First-principles data

We ran PBE0-D3(BJ)//ωB97X-D3(BJ) on the gas-phase dissociation SnMe3(SMe) → SnMe2(SMe) + CH3 (remark: not checked against measurements) and found that its BDE(0 K) is 2.78 eV.

We ran r²SCAN ΔSCF on HSE06 geometries on an O atom (bonded to 1 Si at 1.60 Å and 2 Hf at 2.09 to 2.23 Å; 0.1 Å into the amorphous HfO2 from the SiO2/HfO2 interface nearest the channel's lower face) in a stack of HfO₂ with an interfacial layer of SiO₂ on Si₀.₇₅Ge₀.₂₅(001) strained to match silicon (remark: atoms' shifts narrowly missed their lab check; one small model of the interface; the alloy is an ordered stand-in; includes this model's interface dipole) and found that its ΔE_B(O 1s) relative to the average inside the amorphous SiO₂ on the upper channel face is -0.52 eV.

When the reactant complex of the gas-phase oxygen transfer Ir(acac)(CO) + N2O → IrO(acac)(CO) + N2 (singlet; acac: acetylacetonate) is calculated with PBE0-D3(BJ)//ωB97X-D3(BJ) (remark: not checked against measurements; strong spin-orbit coupling is left out), the enthalpy relative to the separated reactants at 298 K is -101.6 kJ mol⁻¹.

When gaseous GeMe3(OSiH3) (name: trimethyl(siloxy)germane) is calculated with PBE0-D3(BJ)//ωB97X-D3(BJ) (remark: not checked against measurements), the vertical IP is 9.60 eV and the adiabatic ionization energy (AIE) is 9.06 eV.

We ran rev-vdW-DF2 on the reaction AlH3* → AlH2* + H* on Al/Ni-terminated NiAl(110) (remark: this method puts whole depositions too far uphill) and found that its reaction energy with each species adsorbed separately is -0.20 eV.

We ran r²SCAN-D4//PBE0-D3(BJ) on the gas-phase reaction Rh(MeCp)(chd) + H2 → RhH(chd) + MeCpH (chd: 1,3-cyclohexadiene) (remark: not checked against measurements) and found that its ΔH(298 K) of reaction is 240.6 kJ mol⁻¹.

We ran r²SCAN with semicore states on an O atom (bonded to 1 In and 2 Ga at 1.85 to 2.15 Å) in amorphous In-Ga-O with In:Ga = 1:1 (defect-free, melt-quenched sample 3) (remark: such values missed their lab check; a learned potential made the glass) and found that its oxygen-17 quadrupolar coupling C_Q is 4.08 MHz.

We ran r²SCAN+rVV10 on the reaction BH3(g) → BH2* + H* (dissociative adsorption) at the two atoms of one dimer (bare Ge and bare Ge) on bare Ge(001)-(2×1) surface, biaxial strain −1.5% (lateral cell area of 2.48 nm²) and found that its ZPE correction to the activation barrier, relative to the adsorbed state is -0.05 eV, its zero-point vibrational energy (ZPVE) correction to the TS energy, relative to the separated reactants is 0.04 eV and its zero-point energy correction to the adsorption energy before reaction is 0.09 eV.

When a C atom (in C3H6O; bonded to O and 2 C, and to O of the surface) of reacted acetone (inserted into a surface Si-O bond) on am-SiO₂ with a surface F concentration of 4.1 at./nm² (adsorbed at an areal density of 0.69/nm²) is calculated with HSE06 ΔSCF on r²SCAN+rVV10 geometries (remark: not checked against measurements; one small patch, and a learned potential made the glass; the surface is metastable, as it has a lower form; other products may be lower), the core-level C 1s binding-energy shift (relative to C bonded to O and 2 C in gaseous acetone) is 0.78 eV.

When the (Hᵢ–F_O) defect complex in monoclinic hafnium oxide (charge +1, spin 1/2, on the O site with 3 Hf at a mean 2.08 Å, about C1 symmetry, nucleus: Hf with 7 O at 2.05 to 2.24 Å, 3.34 Å from the atom with the most spin) is calculated with DD-PBE0 on HSE06 geometries (remark: hardly checked against measurements for such a metal; this charge is never the stable one; the orbital term is left out, and may be large; the isotropic part lacks core polarization), the A_iso(¹⁷⁷Hf) is 18.9 MHz and the b(¹⁷⁷Hf) in A∥ = a + 2b is -0.88 MHz.

When the gas-phase dissociation IrCl(PF3)⁻ → IrCl⁻ + PF3 is calculated with ωB97M-V//ωB97X-D3(BJ) (remark: not checked against measurements; a ground state's spin is unsure), the 0 K dissociation energy is 3.82 eV.

We ran r²SCAN+rVV10//rev-vdW-DF2 on the splitting of adsorbed SiHN(C(CH₃)(NCH₃))(CH₃) into surface-bound SiH and N,N'-dimethylacetamidinate fragments on the CoSi₂(111) face terminated by silicon (Me-amd: N,N'-dimethylacetamidinate) (remark: not checked against measurements) and found that its reaction energy with each species adsorbed separately is -0.24 eV.

We ran BEEF-vdW on rescaled rev-vdW-DF2 geometries on Al in place of one Pt atom 4.0 Å below the Si-terminated PtSi(011) surface (axes b < a < c) (remark: the same calculation in rev-vdW-DF2 missed its lab check on pure metals) and found that its substitution energy of Al for Pt relative to bulk Al and bulk Pt is 1.76 eV.

We ran ωB97M-V//ωB97X-D3(BJ) on the breakup of free Sn(SiCl₃)Cl₃⁺ into the SiCl₃⁺ fragment ion and its neutral partner SnCl₃ (remark: not checked against measurements) and found that its 0 K dissociation energy is 0.49 eV.

When CH₂* dissociation to CH* + H* at the (111) surface of rhodium is calculated with optB88-vdW//rev-vdW-DF2 (remark: the same calculation in rev-vdW-DF2 missed its lab check), the forward barrier E_a,fwd, referenced to the adsorbed reactant is 0.08 eV.

We ran ωB97M-V/SMD//B3LYP-D4 on the third transition state in the aqueous oxidation of the Ge-Si bond of Ge(GeH3)(SiH3)(OH)-SiH3 (a cluster model of SiGe) by peracetic acid (3 further explicit waters, etchant at 1 mol/L, multistep oxidation; at this point: Ge-O forms, Ge-Si breaks and O-O breaks) and found that its Wiberg bond index of the Ge–Si bond to the leaving group is 0.72, its net atomic charge of the germanium centre from intrinsic atomic orbitals is 0.23 e, its q_IAO(leaving Si) is 0.71 e and its Wiberg index for the partially formed Ge-O bond is 0.14.

We ran r²SCAN+rVV10 on an unsupported w-AlN(0001) film (P6_3mc, 6 cation layers) (2×2 supercell, 4 NH₂⁻ adsorbed on the positive surface and as many H⁺ on the negative surface per 33 Å² cell) (remark: not checked against measurements) and found that its ⟨d_M–N⟩ for μ_4-N at the positive polar surface is 1.89 angstrom, its avg. Bader charge of N (CN = 4, +P surface) is -2.40 e, its mean bond distance of NH₂ with 1 neighboring cation at the surface with positive polarization charge is 1.84 angstrom and its avg. Bader partial charge of NH₂ (bound to 1 cation, positive polar surface) is -0.67 e.

We ran HSE06 on r²SCAN geometries on a Ga atom (bonded to 5 O at 1.87 to 2.22 Å) in low-density a-InGaZnO₄ (ρ = 5.24 g/cm³) (defect-free, melt-quenched sample 6) (remark: such values missed their lab check; a learned potential made the glass) and found that its ⁷¹Ga NMR quadrupolar coupling parameter C_Q is -22.0 MHz.

We ran transition-state theory on rev-vdW-DF2//r²SCAN+rVV10 on the reaction Si2H6(g) → SiH3* + SiH3* (dissociative adsorption; SiH3 goes to the Ge atom and SiH3 to the Si atom) at neighbouring atoms of two dimers in one row (bare Si and bare Ge) on H-terminated Si(001)-(2×1) except at the reaction site (lateral cell area of 2.36 nm²) (remark: r2SCAN+rVV10 missed its lab check on barriers) and found that its common logarithm of the rate constant in s⁻¹ for the adsorbed reactant to cross the barrier at 800 °C is 10.2 and its common logarithm of the rate constant in s⁻¹ for the adsorbed reactant to cross the barrier at 1000 °C is 10.5.

When gaseous LaH(vinyl) (name: hydrido(vinyl)lanthanum) is calculated with ωB97M-V//ωB97X-D3(BJ) (remark: not checked against measurements), the adiabatic ionization energy (AIE) is 5.11 eV.

We ran r²SCAN on r²SCAN+rVV10 geometries on the reaction Si-N + H2S → Si-SH + H-N of one molecule with one Si-N bond in SiN:H (amorphous, H content 20 at.%, model Si₄₄N₆₂H₂₆) (a single 1.77 Å bond taken as typical, Si under attack has 1 Si–H and 3 Si–N bonds, leaving N bridges 3 Si with angles of 106° and 126° to the attacked bond) (remark: the same calculation in r2SCAN+rVV10 missed its lab check on reaction energies; the glass is a bond-switching model; other bonds change too) and found that its ΔE_rxn (vs. free molecule + empty glass, negative = favourable) is 2.42 eV.

We ran rev-vdW-DF2 on Co(Me-amd) adsorbed on Co/Si-terminated CoSi(100) (Me-amd: N,N'-dimethylacetamidinate) and found that its d_min(Co–Si), adsorbate Co to surface Si is 2.16 angstrom, its shortest Co_ads–Co_surf distance is 2.53 angstrom, its d_min(N–Co), adsorbate N to surface Co is 1.99 angstrom, its d_min(N–Si), adsorbate N to surface Si is 1.87 angstrom, its Co-N bond length of the adsorbed species is 2.04 angstrom and its maximum C-N bond length within the adsorbate is 1.49 angstrom.

When N₂O(ads) → NO(ads) + N(ads) on Ru(0001) at a PhEt precoverage of 1.3 nm⁻² (1.59 nm² cell, PhEt: ethylbenzene) is calculated with optB88-vdW//rev-vdW-DF2 (remark: the same calculation in rev-vdW-DF2 missed its lab check on clean surfaces' barriers; the clean surface's value is doubtful; the clean surface's cell may differ in width), the E_TS(covered) − E_TS(clean), both relative to the gas phase is -0.18 eV.

We ran PBEsol on HSE06 geometries on V_Ti in antiferrodistortive strontium titanate (charge -3, spin 1/2, about C1 symmetry, nucleus: O with 2 Ti at 1.90 to 2.06 Å and 3 Sr at 2.68 to 2.83 Å, 5.12 Å from the atom with the most spin) (remark: this charge is never the stable one; some of the distortion may be the host's own) and found that its isotropic hyperfine interaction with the oxygen-17 nucleus is -3.26 MHz, its electron–nuclear dipolar coupling constant T for ¹⁷O (A∥ = A_iso + 2T) is -6.32 MHz, its ¹⁷O nuclear quadrupole coupling e²Qq/h is -0.91 MHz and its Voronoi atomic spin population ρ is 0.041 electrons.